Computed values

[DD-PBE0 on HSE06 geometries] α-quartz SiO2 (P3221), S on O's site next to a vacancy of Si, charge -1, spin 1/2, about C1 symmetry, nucleus: Si with 4 O at 1.62 to 1.83 Å and 1 S at 2.26 Å, 2.26 Å from the atom with the most spin (remark: this charge is never the stable one; the isotropic part lacks core polarization): A_iso(²⁹Si) = 19.5 MHz, ²⁹Si anisotropic hyperfine parameter b (with A∥ = a + 2b) = -1.04 MHz
[HSE06 on r²SCAN geometries] InGaZnO₄ (space group R3m) doped with 1.4×10²¹ cm⁻³ Sb on 11.1% of the Ga sites, Ga and Zn on separate crystal planes, periodically arranged neutral dopants, cell fixed to the undoped r2SCAN one, site point group m, spin-orbit interaction omitted (remark: not checked against measurements; another form is close in energy, and other methods may prefer it; one dopant per cell can't show mixed charge states): number of delocalized host-band carriers per dopant atom = 0.00
[r²SCAN+rVV10//rev-vdW-DF2] SiFCH₃* → SiCH₃* + F* on the Si-terminated Mo₅Si₃(110) surface (remark: not checked against measurements): ΔE of reaction with adsorbates at infinite separation = 0.26 eV
[rev-vdW-DF2 on r²SCAN+rVV10 geometries] Hf₂Si₂O₅N₂ in the amorphous state, reaction Si-O + NH3 → Si-NH2 + H-O of one molecule with one Si-O bond, at a 1.6 Å bond chosen as representative, where the Si under attack is bound to 2 O and 2 N and the departing O to 1 Si and 2 Hf, that O having back bonds at 94° and 154° to the bond (remark: barely checked against measurements; a learned potential made the glass; other bonds change too; probably about 0.2 eV too low, to judge by coupled cluster on molecules; the search is unsure in glasses with a metal; the highest of 3 saddles; a higher saddle may lie on the way): ΔE‡ (relative to the separated gas molecule and glass) = 2.43 eV
[hybrid DFT (HSE06)] V_O + 2H defect close to the orthorhombic Hf₀.₅Zr₀.₅O₂(100)/amorphous SiO₂ interface, in orthorhombic Hf₀.₅Zr₀.₅O₂, 1.8 Å from interface 1 (remark: one site in one model; the passivant doesn't stay bonded at the defect; the defect moves or rebonds away from this site): net spin magnetic moment in charge state +4 = 0.00 μ_B
[DFT (r2SCAN)] amorphous In-Zn oxide (In:Zn = 1:3), O atom (bonded to 3 In and 1 Zn; 3.01 Å from the defect) at an O vacancy (charge 0; the missing O was bonded to 2 In and 1 Zn; nearest metals In at 2.0 Å, In at 2.1 Å, Zn at 2.6 Å, Zn at 2.8 Å and Zn at 3.4 Å) (remark: such values missed their lab check; a learned potential made the glass; it may ionize in a larger cell): ¹⁷O C_Q = -1.87 MHz, quadrupole asymmetry parameter η = 0.46
[DFT-PBEsol] clean α-Al₂O₃(0001) surface, band of the Al-O stretch of O bonded to three Al and Hf (mixed with the antisymmetric Al-O stretch of O bonded to three Al and Hf; Hf-O stretch of O bonded to three Al and Hf; one mode per cell) at the reacting site after the step HfCl4 → HfCl3* + Cl*, slab model with a cell area of 1.4 nm² (remark: not checked against measurements; other bonds also changed, which the equation doesn't show; the product may have lower forms; rough, from few k-points): per-cell infrared absorption intensity summed over x and y in the surface plane = 230 km/mol
[DFT (r2SCAN)] Ti2AlN (P63/mmc), Sn on Al's site (remark: not checked against measurements): solution energy of Sn relative to bulk Sn and bulk Al = 0.04 eV
[hybrid DFT (HSE06)] diamond-cubic Ge (Fd-3m), Mo on Ge's site, in its lowest form at each charge (remark: the spin is unsure): formation enthalpy change ΔHf of the defect (q = -1, EF = E_VBM) at -1.5% hydrostatic volumetric strain = 28 meV, ΔEf at -2% biaxial strain in the (001) plane, lowest-energy defect orientation, q = -1, EF = E_VBM = -105 meV
[r²SCAN with HSE06 band edges] cubic O₃Y₂, point defect Mnᵢ (remark: a lower state may be missing; an unsure finite-size correction): zero-phonon line (ZPL) for electron capture at q = +3 = 3.74 eV, relaxation energy E_rel (electron capture, initial charge +3) = 1.82 eV, emission FWHM at 300 K for electron capture in charge state +3 = 0.84 eV
[LC-ωPBE-D3(BJ)/SMD//B3LYP-D4] HF + HCl attack on the B-O bond of the borosilicate glass cluster BF₂-OSi(OH)₃, aqueous phase, extra explicit H2O: 3, etchant: 1 mol/L, preassociated, mechanism: associative (remark: this method missed its lab check; the change with temperature is unreliable; rough, as its top isn't a saddle): log10 k (Eyring, per bond, k in s⁻¹, 80 °C, 1 M preassociated etchant) = 2.5
[DFT-PBEsol] polar Pca2₁ phase of HfO₂ with 6.25 cat.% Gd and compensating vacancies on 1.56% of O sites, in-plane lattice fixed to the polar phase's (001) plane at -2% biaxial strain, most stable orientation of this phase, one Hf₃₀Gd₂O₆₃ special quasirandom structure (remark: not checked against measurements): shortest lattice parameter of the pseudocubic cell = 4.935 Å, intermediate-length cell edge in the pseudocubic setting = 5.142 Å, longest pseudocubic axis = 5.268 Å